Lu₂MgS₄ thiospinel by DFT-r2SCAN => magnetic moment 0.00 μ_B/atom
LiNi3Ga2O8 (R-3m), double counting: following, kelvin: 600 by PBEsol+DMFT at 600 K => relative DMFT spectral weight of the magnetic ions at the poorer gap edge (taken as 0 for no gap or a gap set by a wide band) 0.0 %
β-NaFeO2-type InLiS₂ by DFT-r2SCAN => crystal density 3.37 g cm⁻³, ΔE vs. competing phases -63 meV atom⁻¹, crystal binding energy relative to isolated atoms 3.61 eV per atom [lab value: density 3.44 g/cm³ (single crystal, annealed, rose-coloured)]
cubic Al₂CoCu (Fm-3m) by DFT-r2SCAN => magnetic moment 0.00 μ_B/atom